DFT results

With HSE06+BSE, we obtain for C6Cl6 (P21/c) a binding energy of the lowest zero-momentum exciton of 1.702 eV and a RI at 589 nm (incl. excitons) of 1.915.
Calculations on LiGeBiTe3 (P3m1, #156) with DFT-LDA yield a compression modulus of 41 GPa.
With r2SCAN+rVV10, we obtain for NbW2Re4 (I4mm, #107) a mean density of states in a window of roughly ±0.2 eV centred on E_F of 0.765 states/eV per atom.
With HSE, we obtain for Li3MgO (Pm-3m, #221) a calculated VBM–CBM gap of 0.00 eV.
With PET-OMat-S (machine-learned potential), we obtain for chalcopyrite CdGeAs2 (ε_biax = -2.4% in the (100) plane) a volume of 25.8 Å3/atom.
With r2SCAN+SOC, we obtain for LaYFe2CSi2 (Cm) (-1.2% uniaxial strain along [010]) a calculated VBM–CBM gap of 0.00 eV.
With r²SCAN, we obtain for Zn2Pd3Pt3 (Pmmm) a mean density of states in a window of roughly ±0.2 eV centred on E_F of 0.954 states/eV per atom.
Calculations on Nb3Co8Zn (P3m1) with PET-OMat-S (machine-learned potential) yield a ΔH_f of -0.14 eV atom⁻¹.
Calculations on Y2O2Te (I4/mmm, #139) (ε_biax = +1% in the (110) plane) with r²SCAN yield an ε_s of 25.6.
With rev-vdW-DF2, we obtain for CdI2-type SnSe2 a relative total energy (P21/c phase taken as zero) of -83.75 meV atom⁻¹.
Calculations on Pt3ZrTeSe7 (P3m1, #156) (-1.5% uniaxial strain parallel to [11-20]) with HSE06+D3(BJ) yield a calculated VBM–CBM gap of 0.00 eV.
Calculations on ZnGa2S2TeSe (P1, #1) with r²SCAN yield a calculated lowest direct band-gap energy E_dir of 1.993 eV.